Computed values

With SevenNet-l3i5 (machine-learned potential), we obtain for BaScGa [P4/nmm] (remark: doubtful: it relaxed to a cell whose proportions differ from the given one's by over 8%) an average volume per atom of 32.5 Å3/atom.
Calculations on CaGeF4 [Amm2] with HISS yield a calculated band-gap energy of 5.82 eV.
With SevenNet-l3i5 (machine-learned potential), we obtain for LaGaIn2O6 [R-3] a shear modulus (VRH average) of 51.04 GPa, a Young's modulus (Voigt–Reuss–Hill average) of 133.7 GPa, an elastic tensor component C11 of 218.9 GPa, an elastic tensor component C12 of 95.88 GPa, an elastic tensor component C13 of 61.72 GPa and an elastic tensor component C33 of 186.9 GPa.
Calculations on MgYIr2Ga2 [P-3m1] ((0001) plane strained biaxially by +1%) with SCAN+rVV10 yield an average volume per atom of 17.3 Å3/atom.
Calculations on Cs5CuSb2 [R-3m] with r²SCAN+D3(BJ)-ATM yield a heat of formation of -0.50 eV atom⁻¹.
Calculations on In2P2S2Te5Se [P1] with r²SCAN (remark: without LO-TO splitting) yield a highest-frequency Γ mode without LO–TO splitting of 518 cm⁻¹.
Calculations on ZnAgGaTe3 [Cm] with PET-MAD-S 1.6 (machine-learned potential) yield an average volume per atom of 30.1 Å3/atom.
With r²SCAN, we obtain for Zr6AlGa2N3 [C2/m] a density of states within about 0.4 eV of the Fermi energy of 0.355 states/eV per atom, an ω_max(Γ) of the simulation cell of 509.2 cm⁻¹ and an excess enthalpy over a mechanical mixture of R-3m Zr2GaN and R-3m Zr2AlN of 4.288 meV per atom.
With r²SCAN, we obtain for Hf3SnH [Pm-3m] a heat of formation of -0.34 eV atom⁻¹.
With PBEsol, we obtain for MgZnHfTiN4 [P2/m] (+2.4% biaxial strain in the (001) plane) a strain-induced change in total energy of 16.17 meV per atom and a half-trace of the in-plane stress tensor (compression negative) of 9.997 GPa.
With r²SCAN, we obtain for LiAgPbF6 [P312] a m_e* of 0.77 mₑ.
Calculations on Ni2AgGa2 [P-3m1] with RPA@PBEsol (remark: doubtful: it includes the strain energy of another functional's geometry) yield a heat of formation of -0.13 eV atom⁻¹.